Simulation summary

## hydroxylated monoclinic ZrO2(-111), with 4.5 bridging OH per nm², surface O atom (bonded to 2 Zr, and to Hf of the adsorbate; 0.4 Å below the adsorbate-free surface's top heavy atom) beside the adsorbed product of the step O-H* + O-Hf(NEtMe)3* → (O)2Hf(NEtMe)2* + HNEtMe (earlier: Hf(NEtMe)4 binds at O-H and loses NEtMe as HNEtMe), coverage 0.75 per nm²
r2SCAN+rVV10 results
remark: the product may have lower forms
shortest bond length O-Zr: 2.05 Å
longest bond length O-Zr: 2.18 Å
bond length O-Hf (to the adsorbate): 2.03 Å